First-principles data

At the ωB97X-D3(BJ) level, gaseous TiF4(SMe2) (name: (dimethyl sulfide)tetrafluorotitanium) shows a zero-point vibrational energy (ZPVE) of 2.390 eV.

At the ωB97X-D3(BJ) level, gaseous NbBr⁻ (sextet, anion of: niobium monobromide) (remark: a ground state's spin is unsure) shows a zero-point vibrational energy (ZPVE) of 0.013 eV and an ω_e of 202 cm⁻¹.